First-principles data

Mg3Pt4In4 (No. 71) by r2SCAN meta-GGA -> absorption of a small sphere in water (400 to 700 nm) 19 μm²/μm³, absorption of a small sphere in water (700 to 1350 nm) 3.3 μm²/μm³
Y2Rh3Au (No. 166) by r2SCAN meta-GGA -> calculated band gap 0.00 eV